{"compound": "charge-compensated Gd/Ce co-doped polar orthorhombic Hf0.5Zr0.5O2 (Pca2_1) with Gd on 6.25% and Ce on 3.12% of cation sites and vacancies on 1.56% of O sites", "system": "zero stress, single Zr15Hf14Gd2CeO63 SQS, homogeneous polarization switching via Pbcm, O ions crossing the cation planes", "method": "r2SCAN+rVV10", "remark": "4f levels left out", "cell volume per cation at the saddle point [Å3]": 33.58, "calculated band-gap energy (at the transition state) [eV]": 1.97}
{"compound": "hydrogen-free a-SiOC containing 9 at.% carbon (Si42C10O64 cell)", "system": "reaction Si-O + H2O → Si-OH + H-O of one molecule with one Si-O bond, product state for one 1.67 Å Si–O bond chosen for a low-energy transition state, attacked Si bonded to 4 O, leaving O bonded to 2 Si with a bond angle of 133°", "method": "r2SCAN+rVV10", "remark": "the glass is a bond-switching model", "internuclear distance r between the attacked silicon and the leaving oxygen [Å]": 3.22, "distance from the molecule-derived O to the attacked Si site [Å]": 1.60, "O(molecule)–H(transferred) distance [Å]": 3.40, "r(leaving O···transferred H) [Å]": 0.97}
{"compound": "a-In–Ga–Zn–O with cation ratio In:Ga:Zn = 1:3:6", "system": "O atom (bonded to 1 Ga and 2 Zn; 2.81 Å from the defect) at an O vacancy (charge +2; the missing O was bonded to 2 Ga and 1 Zn; nearest metals Ga at 1.8 Å, Zn at 2.0 Å, Ga at 2.7 Å, Zn at 3.0 Å and Zn at 3.5 Å)", "method": "LAK on r2SCAN geometries", "remark": "such values missed their lab check; a learned potential made the glass; includes a lasting rearrangement of the glass; the sign means little, as η is near 1", "C_Q(¹⁷O) [MHz]": 3.56}
{"compound": "thermal ALD of CoSi2 on Si-terminated CoSi2(111) from Co(EtCp)2, then SiH2I2", "system": "doses: 10 Pa for 2 s then 100 Pa for 10 s, with 5 s purges", "method": "a mean-field microkinetic model on r2SCAN+rVV10//rev-vdW-DF2 (worse than guessing on published processes)", "remark": "this model missed its lab check; growth from the precursor alone may be false; the model has no sink for the precursor's carbon, so any that stays limits growth; no growth of CoSi2, with solid C favoured; that may be false, as this functional puts deposition too far uphill", "net GPC (Co, 200 °C) [atoms/nm²]": 0.00, "net GPC (Si, 200 °C) [atoms/nm²]": 0.00, "net GPC (Co, 400 °C) [atoms/nm²]": 0.00, "net GPC (Si, 400 °C) [atoms/nm²]": 0.00}
{"compound": "a-InGaZnO4 cooled at a rate of 270 × 10¹² K/s", "system": "O atom (neighbours Ga at 1.86 Å (which has 4 O), Zn at 1.95 Å (4 O), In at 2.09 Å (4 O)), non-defective cell, melt-quench realization 2, spectrum broadened by 1 eV, photon energies calibrated using the experimental ZnO peak", "method": "LAK with a full core hole on r2SCAN geometries", "remark": "not checked against measurements; a learned potential made the glass", "X-ray absorption cross section at the single peak of the oxygen K edge [Mb]": 1.33}
{"compound": "β-ZrF4(100) with one additional formula unit of ZrF4", "system": "reaction Zr(CH3)4* → Zr(CH3)4(g) at the added Zr atom (originally bonded to 6 F), A = 1.54 nm² per surface cell", "method": "rev-vdW-DF2//r2SCAN+rVV10", "remark": "not checked against measurements", "desorption energy of the volatile etch product [eV]": 1.05}
{"compound": "Mo(110) with a terrace F coverage of 0.9 nm⁻²", "system": "etch step *MoF2 + *F → MoF3(g) (the Mo is an adatom, and takes F from the terrace), A = 1.12 nm² per surface cell", "method": "RPBE//r2SCAN+rVV10", "remark": "not checked against measurements", "ΔE_rxn with the product adsorbed in its lowest-energy form found [eV]": 0.24}
{"compound": "SiH3CH3(a) → CH3(a) + SiH3(a) at the Si-terminated MoSi2(112) surface, tetragonal polymorph", "method": "harmonic transition-state theory on r2SCAN+rVV10//rev-vdW-DF2", "remark": "the same calculation in rev-vdW-DF2 missed its lab check on barriers; the surface itself rearranges", "log10 of the forward rate constant in s⁻¹ at 200 °C": -1.9, "log10 of the forward rate constant in s⁻¹ at 300 °C": 0.4, "log10 of the forward rate constant in s⁻¹ at 400 °C": 2.0, "log10 kb (s⁻¹ per site, unit coverages) at 300 °C": -9.9, "log10 of the reaction probability per gas-surface collision at 300 °C": -11.8}
{"compound": "O-site vacancy in amorphous quaternary In–Ga–Zn–O, In:Ga:Zn = 4:1:1", "system": "mean over samples, EF = E_CBM, vs. ½O2", "method": "HSE06", "remark": "a learned potential made the glass; not checked against measurements", "minimum formation energy among the sites for charge +2 [eV]": 1.49, "minimum formation energy among the sites for charge 0 [eV]": 2.44}
{"compound": "Zr⁻ formation from gas-phase ZrCl⁻ by chlorine atom loss", "method": "ωB97M-V//ωB97X-D3(BJ)", "remark": "not checked against measurements; an atom's spin-orbit lowering may be too small", "ΔE_diss(0 K) [eV]": 5.48}
{"compound": "Kr–Te pair (neutral atoms, isolated)", "system": "lowest electronic state found, relative to the separated-atom limit", "method": "scalar-relativistic LDA", "remark": "not checked against measurements", "pair interaction energy at an interatomic distance of 0.7 Å [eV]": 939.6, "pair interaction energy at an interatomic distance of 0.8 Å [eV]": 571.1, "pair interaction energy at an interatomic distance of 0.9 Å [eV]": 356.3, "pair interaction energy at an interatomic distance of 1 Å [eV]": 231.4, "pair interaction energy at an interatomic distance of 1.1 Å [eV]": 155.1, "pair interaction energy at an interatomic distance of 1.2 Å [eV]": 105.9}
{"compound": "unsupported 4-cation-layer (001) slab cleaved from ferroelectric o-ZrO2 (Pca21)", "system": "polar c axis, in-plane lattice parameters relaxed, as-cut surface areas, clean surfaces, faces labeled by the as-cut polarization", "method": "LDA on r2SCAN+rVV10 geometries", "remark": "not checked against measurements; the film left that phase as it relaxed, and what it became depends on the search", "surface excess energy per unit area relative to the parent crystal, averaged over both sides [J/m^2]": 1.098, "excess energy over the monoclinic bulk crystal (space group P21/c) [meV per cation]": 497.2, "vacuum level of the positively polarized surface relative to the negatively polarized surface [eV]": 0.00}
{"compound": "reaction H2* → 2 H* on Al-terminated RuAl(100) precovered with 7.4 Al per nm²", "system": "lateral cell area: 1.07 nm²", "method": "RPBE//rev-vdW-DF2", "remark": "not checked against measurements; a stray imaginary mode, so a lower structure may lie near", "energy of reaction with all species adsorbed separately [eV]": 0.33}
{"compound": "rhenium (Re)", "space_group": "P63/mmc, no. 194", "system": "1/3[-1-123](11-22) slip", "method": "RPBE on r2SCAN geometries", "remark": "not checked against measurements", "unstable SFE with out-of-plane relaxation only [mJ/m²]": 2763}
{"compound": "polar orthorhombic HfO2 (space group 29) with a cation-site Ce fraction of 6.25%", "system": "(111) film, -3% biaxial strain, one Hf30Ce2O64 SQS", "method": "r2SCAN+rVV10", "remark": "not checked against measurements", "a-axis lattice parameter [Å]": 5.177, "lattice parameter b [Å]": 4.999, "unit-cell parameter c [Å]": 5.034}
{"compound": "gas-phase reaction SiCl(CH3)3 + SiF(OH)(OSiH3)2 → Si(CH3)3(OSiF(OSiH3)2) + HCl", "system": "second reactant: a molecular model of a silanol beside a fluoride; surface modeled: silica", "method": "PBE0-D3(BJ)//ωB97X-D3(BJ)", "remark": "not checked against measurements", "activation enthalpy at 298 K relative to the separated reactants on the singlet surface [kJ mol⁻¹]": 101.5}
{"compound": "anatase TiO2", "space_group": "I41/amd", "system": "vacancy of O next to a vacancy of Ti, charge -1, spin 1/2, about Cs symmetry, nucleus: Ti with 6 O at 1.80 to 2.18 Å, 1.98 Å from the atom with the most spin, mean of 2 alike", "method": "HSE06", "remark": "this charge is never the stable one", "smallest-magnitude principal value of the ⁴⁷Ti hyperfine tensor [MHz]": 4.18, "intermediate-magnitude principal value of the ⁴⁷Ti hyperfine tensor [MHz]": 4.53, "largest-magnitude principal value of the ⁴⁷Ti hyperfine tensor [MHz]": 4.77, "core-polarization (CP) term of the ⁴⁷Ti contact hyperfine interaction [MHz]": -1.43}
{"compound": "ZnO (wurtzite), Ca content 8.33% of cation sites", "system": "(0001) film, -1% biaxial strain, one Zn44Ca4O48 SQS", "method": "r2SCAN+rVV10", "remark": "this method missed its lab check", "ε∞,⊥": 4.19, "ε∞,∥": 4.29}
{"compound": "Si0.5Ge0.5(100)-(2×1), with one H on each dimer atom", "system": "etch step (*Ge)(*Si)SiH2 + H(g) → (*Ge)SiH3 + *Si• (H• breaking the Si-Si back bond; once the site has reacted with 1 H2), at a site with one Si that starts bonded to H at 1.49, H at 1.49, Si at 2.35 and Ge at 2.39 Å, whose 2.35 Å bond breaks, 1.22 nm² cell", "method": "rev-vdW-DF2//r2SCAN+rVV10", "remark": "not checked against measurements; one random arrangement of the alloy", "energy change on forming the product from the separated reactants [eV]": -1.20}
{"compound": "Ge-doped monoclinic ZrO2 (P21/c) with 6.25% of cation sites doped and uncompensated O vacancies on 3.12% of O sites", "system": "fully relaxed Zr30Ge2O62 supercell, one special quasi-random structure", "method": "PBEsol", "remark": "not checked against measurements", "smallest of the three pseudocubic lattice parameters [Å]": 5.131, "pseudocubic lattice parameter bpc, with apc ≤ bpc ≤ cpc [Å]": 5.196, "longest pseudocubic lattice parameter [Å]": 5.314}
{"compound": "interfacial W in the Rh(111)/Si3N4(0001) coincidence interface (beta polymorph of Si3N4)", "system": "Γ = 1/1.56 atoms/nm², 25:3 interface supercell, twisted by 30°, Si3N4 lattice strained 2% and 2%", "method": "r2SCAN", "remark": "not checked against measurements; an idealized interface, with no sites tried inside the Si3N4", "lowest segregation energy, referenced to a substitutional site in bulk Rh (negative values favour segregation) [eV]": -0.24}
{"compound": "a-In–Ga–Zn–O with cation ratio In:Ga:Zn = 2:1:3", "system": "In atom (neighbours O at 2.03, 2.16, 2.18 and 2.27 Å; nearest metal Zn at 2.80 Å; 1.98 Å from the defect) with the most spin in its sphere at an O vacancy (charge +1; the missing O was bonded to 1 In and 2 Zn; nearest metals Zn at 1.5 Å, In at 2.0 Å, Zn at 2.6 Å, Zn at 3.3 Å and Zn at 3.4 Å)", "method": "LAK on r2SCAN geometries", "remark": "a learned potential made the glass; it may ionize in a larger cell; this form is never the stable one in HSE06", "atomic s spin population ρs in the PAW sphere [electrons]": 0.070, "p-electron spin moment of the atom within its PAW sphere [electrons]": 0.055, "on-site d spin population (PAW sphere) [electrons]": 0.014}
{"compound": "the hcp Ru(0001) / one sheet of graphene / hcp Ru(0001) junction", "system": "listed from the bottom up, matched at 13:16:13 surface cells, strained by up to 0.5%, each crystal's close-packed rows turned from the last one's by 14° then 14°, taking the sheet's zigzag rows", "method": "PBEsol + Landauer transport", "remark": "the same calculation in r2SCAN missed its lab check on sharp joins of pure metals; an idealized interface; a layer is distorted or partly rebuilt", "area-specific resistance [fΩ m²]": 2.24, "mean electron reflection probability [%]": 78.9, "Landauer conductance per unit area [×10¹⁵ S/m²]": 0.3530}
{"compound": "gaseous RhMe", "system": "name: methylrhodium", "method": "ωB97M-V//ωB97X-D3(BJ)", "remark": "not checked against measurements", "vertical electron detachment energy of the anion [eV]": 0.78}